DFT results

When monoclinic InAl$_{4}$Sb$_{5}$ [Cm] is calculated with AM05, the calculated minimum direct band gap is 1.024 eV.
We ran GGA-PBEsol on monoclinic KAgO$_{2}$ [C2/c] (+1.5% biaxial strain in (001), no Poisson relaxation) (remark: without LO-TO splitting) and found that its highest optical phonon frequency at Γ is 587 1/cm.
When trigonal Mg$_{2}$ZnAs$_{2}$ [P3m1] (-1.5% isotropic strain within the (0001) plane) is calculated with HSE12s, the calculated minimum direct band gap is 1.763 eV.
We ran HSE06 hybrid DFT on orthorhombic Zr$_{2}$CN [Pmmn] (remark: doubtful: it includes the strain energy of another functional's geometry) and found that its formation energy per atom is -1.49 eV atom⁻¹.
When monoclinic BiVO$_{4}$ [C2] is calculated with DD-r²SCANH, the calculated minimum direct band gap is 5.365 eV and the median optical transition energy is 8.933 eV.
We ran AM05 on NiCuSn4 [P4/mmm] and found that its formation energy per atom is -0.01 eV atom⁻¹.
When orthorhombic Pt$_{2}$CuIn [Cmmm] is calculated with r2SCAN meta-GGA, the Poisson's ratio (Voigt–Reuss–Hill average) is 0.351, the polycrystalline longitudinal elastic wave velocity v$_{l}$ is 4.196 km s⁻¹, the transverse elastic wave velocity in the polycrystal is 2.011 km s⁻¹ and the θ$_{D}$^el is 269.9 K.
When orthorhombic tridymite (SiO$_{2}$) [C222$_{1}$] is calculated with GGA-PBEsol, the lowest Γ-point phonon frequency excluding acoustic modes (imaginary reported as negative) is 40.92 1/cm.
When rhombohedral Sc$_{2}$Mn$_{3}$Ir [R-3m] is calculated with AM05 (remark: doubtful: it includes the strain energy of another functional's geometry), the formation energy per atom is -0.37 eV atom⁻¹.
We ran GGA-PBEsol on orthorhombic Cu$_{4}$TiTe$_{2}$S$_{2}$ [Fmm2] and found that its electron band mass is 0.59 m_e.
When rhombohedral Sr$_{2}$Cu$_{3}$Sn [R-3m] is calculated with vdW-DF2, the electronic density of states near the Fermi level (within about 0.2 eV) is 0.546 states/eV per atom.
We ran GFN1-xTB (tight binding) on Ge5Si2C [Cmm2] (at 16 GPa) and found that its mean atomic volume is 17.6 Å³ per atom.